Simulation summary

- Mg-Zr co-doped wurtzite AlN with 16.7% Mg and 16.7% Zr on the cation sites, (0001)-oriented film at +3% biaxial strain, single Al32Mg8Zr8N48 special quasirandom structure: r2SCAN+rVV10 average Born dynamical charge of Al transverse to the c axis 2.63 e, Z*_33(Al), mean, with axis 3 along c 2.82 e, average Born dynamical charge of Mg transverse to the c axis 1.84 e, Z*_33(Mg), mean, with axis 3 along c 2.08 e, average Born dynamical charge of Zr transverse to the c axis 3.82 e, Z*_33(Zr), mean, with axis 3 along c 4.43 e
- tetragonal (P42/nmc) Hf0.5Zr0.5O2 with Al on 12.5% of the cation sites and Ta on 12.5% of the cation sites, stress-free, one quasi-random Hf12Zr12Al4Ta4O64 cell: r2SCAN+rVV10 (remark: the tetragonal cell is distorted, and is tetragonal only on average) mean Z* of Al 3.30 e, mean Z* of Hf 5.13 e, mean Z* of Zr 5.27 e, mean Z* of Ta 6.14 e, mean Z* of O -2.54 e
- wurtzite AlN with Ca on 4.17% of the cation sites and O on 4.17% of the anion sites, stress-free, one quasi-random Al46Ca2N46O2 cell: r2SCAN+rVV10 average Born dynamical charge of Al transverse to the c axis 2.53 e, Z*_33(Al), mean, with axis 3 along c 2.69 e, average Born dynamical charge of Ca transverse to the c axis 2.24 e, Z*_33(Ca), mean, with axis 3 along c 2.37 e, average Born dynamical charge of N transverse to the c axis -2.54 e, Z*_33(N), mean, with axis 3 along c -2.68 e
- tetragonal (P42/nmc) HfO2 with Al on 12.5% of the cation sites and compensating vacancies on 3.12% of the O sites, with the dopants filling adjacent cation planes in turn, normal to the polar phase's a axis, fully relaxed Hf28Al4O62 supercell: r2SCAN+rVV10 (remark: the tetragonal cell is distorted, and is tetragonal only on average; the cell is held, and may deform if free) mean Z* of Al 3.22 e, mean Z* of Hf 5.11 e, mean Z* of O -2.52 e
- indium-doped wurtzite AlN (33.3% of cation sites), (0001)-oriented film at 0% biaxial strain, single Al32In16N48 special quasirandom structure: r2SCAN+rVV10 average Born dynamical charge of Al transverse to the c axis 2.58 e, Z*_33(Al), mean, with axis 3 along c 2.70 e, average Born dynamical charge of In transverse to the c axis 2.70 e, Z*_33(In), mean, with axis 3 along c 2.89 e, average Born dynamical charge of N transverse to the c axis -2.62 e, Z*_33(N), mean, with axis 3 along c -2.77 e